Simulation summary

Formula, Space group, Theory, Remark, Magnetic moment [μ_B/atom]
Ba4MgCuGe4O14, P-4, vdW-DF2, -, 0.0
TaTiMn4Al2, P4/mmm, DFT (r2SCAN), doubtful, 1.2